DFT results

We ran DFT-PBEsol on silicon at the carbon position (SiC) (site 2 of 3) in ordered Ta$_{0.8}$Nb$_{0.2}$C [R$\bar{3}$m] (1 in 20) and found that its mean density of states in a window of roughly ±0.4 eV centred on E$_{F}$ is 0.321 states/eV per atom.

When a neutral cobalt-on-titanium antisite defect (CoTi) in TiCo$_{2}$Al [P4/mmm] (32-atom cell) is calculated with DFT-PBEsol, the mean density of states in a window of roughly ±0.4 eV centred on E$_{F}$ is 0.761 states/eV per atom, the spin polarization near the Fermi level is -11.09 %, the total spin moment m$_{s}$ of the cell is 2.373 μ_B and the highest spin moment of any atom is 1.220 μ_B.

We ran SCAN on chlorine at the sulfur position (ClS) in heazlewoodite (Ni$_{3}$S$_{2}$) (under -3% of biaxial strain in the (0001) plane, 25% Cl) and found that its mean density of states in a window of roughly ±0.4 eV centred on E$_{F}$ is 0.596 states/eV per atom.

We ran r2SCAN+rVV10 on Mn$_{4}$Co$_{3}$IrSi$_{4}$ [Pm] and found that its mean density of states in a window of roughly ±0.4 eV centred on E$_{F}$ is 0.387 states/eV per atom, its spin polarization near the Fermi level is -29.42 % and its highest spin moment of any atom is 3.275 μ_B.

When pyrite-type FeTe$_{2}$ [Pa$\bar{3}$] is calculated with DFT-r2SCAN, the mean density of states in a window of roughly ±0.4 eV centred on E$_{F}$ is 0.157 states/eV per atom.

When neutral oxygen at an interstitial site (O$_{\mathrm{i}}$) in ordered Hf$_{0.25}$Ti$_{0.75}$N [C2/m] (32-atom cell) is calculated with DFT-PBEsol, the mean density of states in a window of roughly ±0.4 eV centred on E$_{F}$ is 0.366 states/eV per atom.

We ran DFT-PBE on Pt6ZnAl [P4/mmm] and found that its mean density of states in a window of roughly ±0.4 eV centred on E$_{F}$ is 0.676 states/eV per atom.

We ran optB86b-vdW on sodium at the hafnium position (NaHf) in cubic Laves phase HfW$_{2}$ (1 in 8) and found that its mean density of states in a window of roughly ±0.4 eV centred on E$_{F}$ is 0.620 states/eV per atom.

We ran DFT (LDA) on 4Ha-NbSe$_{2}$ (remark: doubtful) and found that its mean density of states in a window of roughly ±0.4 eV centred on E$_{F}$ is 0.705 states/eV per atom.

We ran DFT-PBEsol on a neutral cobalt-on-aluminum antisite defect (CoAl) (10-fold site) in EuCoPdAl$_{9}$ [P$\bar{6}$m2] (24-atom cell) (remark: doubtful) and found that its mean density of states in a window of roughly ±0.4 eV centred on E$_{F}$ is 0.546 states/eV per atom and its spin polarization near the Fermi level is 50.38 %.

We ran DFT-r2SCAN on D019 ZrNi$_{3}$ [P6$_{3}$/mmc] and found that its mean density of states in a window of roughly ±0.4 eV centred on E$_{F}$ is 0.336 states/eV per atom.

When pyrite-type PdAs$_{2}$ is calculated with DFT (LDA), the mean density of states in a window of roughly ±0.4 eV centred on E$_{F}$ is 0.215 states/eV per atom.

When CaCu5-type YCu$_{5}$ is calculated with optB88-vdW, the mean density of states in a window of roughly ±0.4 eV centred on E$_{F}$ is 0.527 states/eV per atom.

When a neutral tungsten-on-sulfur antisite defect (WS) (next to 1 Mo and 2 W) in TaWMo$_{2}$S$_{8}$ [Pmm2] (24-atom cell) is calculated with DFT-r2SCAN, the mean density of states in a window of roughly ±0.4 eV centred on E$_{F}$ is 0.210 states/eV per atom.

We ran DFT (LDA) on NbWSe$_{4}$ [C2/m] (remark: doubtful) and found that its mean density of states in a window of roughly ±0.4 eV centred on E$_{F}$ is 0.463 states/eV per atom.

We ran DFT-PBEsol on a neutral silicon monovacancy (VSi) (site 4 of 4) in ordered Zr$_{0.5}$Ti$_{0.5}$Si$_{2}$ [Amm2] (54-atom cell) and found that its mean density of states in a window of roughly ±0.4 eV centred on E$_{F}$ is 0.277 states/eV per atom.